When a Si vacancy near the interface of SiO2 on 4H-SiC(11-20) (2.3 Å from interface 1, 4H-SiC side) is calculated with r²SCAN (remark: one site in one model; the defect moves or rebonds away from this site; a broken-symmetry spin state; the same calculation in HSE06 missed its lab check), the E(+1/0) − EV in terms of the 4H-SiC valence band edge is 1.49 eV and the E(0/-1) − EV in terms of the 4H-SiC valence band edge is 1.82 eV.